Simulation summary

crystal & system & method & result \\
\hline
GaN & Os substitutional on Ga, charge 0, spin 1/2, about Cs symmetry, nucleus: N with 3 Ga at 1.93 to 1.96 Å and 1 Os at 1.98 Å, 1.98 Å from the atom with the most spin & PBEsol on HSE06 geometries & ¹⁴N isotropic hyperfine coupling constant 1.30 MHz; axial part b of the ¹⁴N hyperfine interaction (A∥ = a$_{iso}$ + 2b) 3.08 MHz; ¹⁴N NQCC -0.59 MHz; Voronoi atomic spin population ρ 0.061 electrons \\
h-BN & N–B defect pair (N$_{B}$–B$_{N}$), at the measured lattice, charge +1, spin 1/2, about Cs symmetry, nucleus: N with 3 B at 1.41 to 1.46 Å, 2.92 Å from the atom with the most spin & HSE06 & ¹⁴N isotropic hyperfine coupling constant 2.48 MHz; axial part b of the ¹⁴N hyperfine interaction (A∥ = a$_{iso}$ + 2b) 3.21 MHz; ¹⁴N NQCC -1.01 MHz; EFG asymmetry parameter η 0.02; Voronoi atomic spin population ρ 0.061 electrons; PAW-sphere s spin population of the atom 0.002 electrons \\
AlN & Ti–Mg defect pair (Ti$_{Al}$–Mg$_{Al}$), charge -1, spin 1/2, about Cs symmetry, nucleus: N with 3 Al at 1.87 Å and 1 Ti at 2.09 Å, 2.09 Å from the atom with the most spin & PBEsol on HSE06 geometries & ¹⁴N isotropic hyperfine coupling constant -3.44 MHz; axial part b of the ¹⁴N hyperfine interaction (A∥ = a$_{iso}$ + 2b) 1.22 MHz; ¹⁴N NQCC 0.24 MHz; Voronoi atomic spin population ρ 0.035 electrons \\